Calculated properties

| crystal | case | functional | remark | energy required for desorption of the etch product [eV] |
|---|---|---|---|---|
| α-AlF3(01-12) at its fivefold site | reaction Al(acac)3* → Al vacancy + Al(acac)3(g) at a top Al atom (originally bonded to 5 F), 1.92 nm² cell | r2SCAN+rVV10 | not checked against measurements; a state may be metastable | 3.91 |
| (110) ZnF2 | reaction ZnBr2* → Zn vacancy + ZnBr2(g) at a top Zn atom (originally bonded to 5 F), 1.65 nm² cell | r2SCAN+rVV10 | not checked against measurements | 3.15 |
| amorphous HfO2 with 6.7 F/nm² | reaction Hf(acac)3* + F* → Hf vacancy + HfF(acac)3(g) at a top Hf atom (originally bonded to 5 F and 1 O), 1.19 nm² cell | ωB97M-V//r2SCAN+rVV10 | not checked against measurements; a state may be metastable; crowded by its periodic images; one patch of a glass that a learned potential made; the surface is metastable, as it has a lower form | 5.02 |
| Co(0001) with an adatom | reaction Co(CO)2* → Co(CO)2(g) at the added Co atom (originally bonded to 3 Co), 1.31 nm² cell | rev-vdW-DF2//r2SCAN+rVV10 | not checked against measurements | 3.66 |
| (100) HfF4 | reaction HfBr3* + F* → Hf vacancy + HfFBr3(g) at a top Hf atom (originally bonded to 6 F), 1.52 nm² cell | HSE06-D3(BJ)//r2SCAN+rVV10 | not checked against measurements; a state may be metastable | 2.66 |
| m-ZrO2(-111) fluorinated to 18.0 F per nm² | reaction Zr(C2H5)2* + 2 F* → Zr vacancy + ZrF2(C2H5)2(g) at a top Zr atom (originally bonded to already come out onto the surface, 6.4 Å from its site, and has 6 F), in a rebuilt form of the surface, 1.33 nm² cell | r2SCAN+rVV10 | not checked against measurements; the surface has many rebuilt forms, and lower ones may exist; the surface is metastable, as it has a lower form | 2.54 |
| fluorinated α-Al2O3 (0001) surface with an F coverage of 15.3 nm⁻² | reaction Al(NMe2)2* + F* → Al vacancy + AlF(NMe2)2(g) at a top Al atom (originally bonded to 3 O and 3 F), 1.37 nm² cell | HSE06-D3(BJ)//r2SCAN+rVV10 | not checked against measurements; a state may be metastable | 2.04 |
| (100) LiF | reaction Li(CH3)* → Li vacancy + Li(CH3)(g) at a top Li atom (originally bonded to 5 F), 1.18 nm² cell | RPBE//r2SCAN+rVV10 | not checked against measurements | 2.21 |
| (110) NiF2 | reaction Ni(CH3)2* → Ni vacancy + Ni(CH3)2(g) at a top Ni atom (originally bonded to 5 F), 1.20 nm² cell | r2SCAN+rVV10 | not checked against measurements; another spin state is close in energy; includes a rearrangement of the surface | 3.55 |
| F-terminated wurtzite ZnO(10-10) with 11.9 F/nm² | reaction Zn(CH3CN)* + 2 F* → Zn vacancy + ZnF2(CH3CN)(g) at a top Zn atom (originally bonded to 4 F and 1 O), 1.34 nm² cell | r2SCAN+rVV10 | not checked against measurements; the surface is metastable, as it has a lower form | 3.08 |
| fluorinated β-Ga2O3(010), θ(F) = 11.6 nm⁻² | reaction Ga(hfac)3* → Ga vacancy + Ga(hfac)3(g) at a top Ga atom (originally bonded to 3 F and 2 O), 1.37 nm² cell | HSE06-D3(BJ)//r2SCAN+rVV10 | not checked against measurements; a state may be metastable; crowded by its periodic images; the surface is metastable, as it has a lower form | 2.06 |
| β-ZrF4(100) bearing one additional ZrF4 unit | reaction Zr(Me2amd)2* + 2 F* → ZrF2(Me2amd)2(g) (Me2amd = N,N'-dimethylacetamidinate) at the added Zr atom (originally bonded to 6 F), 1.54 nm² cell | RPBE//r2SCAN+rVV10 | not checked against measurements | -0.07 |
| NiCl2(10-14) with one added NiCl2 unit | reaction Ni(py)2* + 2 Cl* → NiCl2(py)2(g) (py = pyridine) at the added Ni atom (originally bonded to 4 Cl), 1.44 nm² cell | RPBE//r2SCAN+rVV10 | not checked against measurements; a structure isn't fully relaxed; another spin state is close in energy | -0.15 |
| InF3(01-12) | reaction InI* + 2 F* → In vacancy + InF2I(g) at a top In atom (originally bonded to 6 F), 1.17 nm² cell | ωB97M-V//r2SCAN+rVV10 | not checked against measurements | 4.42 |
| (100) HfF4 | reaction Hf(CO)* + 4 F* → Hf vacancy + HfF4(CO)(g) at a top Hf atom (originally bonded to 6 F), 1.52 nm² cell | HSE06-D3(BJ)//r2SCAN+rVV10 | not checked against measurements | 3.38 |
| rutile-structured SnO2(110) after surface fluorination to 9.3 F/nm² | reaction Sn(CH3)4* → Sn vacancy + Sn(CH3)4(g) at a top Sn atom (originally bonded to 5 O and 1 F), 1.29 nm² cell | RPBE//r2SCAN+rVV10 | not checked against measurements; a state may be metastable; sensitive to the slab's thickness; the last uptake includes an O atom's return to its site | -0.17 |
| fluorinated In2O3(111) surface of the bixbyite phase at a F coverage of 3.4 nm⁻² | reaction InCl2* + F* → In vacancy + InFCl2(g) at a top In atom (originally bonded to 3 O and 3 F), 1.78 nm² cell | r2SCAN+rVV10 | not checked against measurements; a state may be metastable | 6.09 |
| MgCl2(10-14) | reaction Mg(N2H4)2* + 2 Cl* → Mg vacancy + MgCl2(N2H4)2(g) at a top Mg atom (originally bonded to 5 Cl), 1.56 nm² cell | rev-vdW-DF2//r2SCAN+rVV10 | not checked against measurements | 3.08 |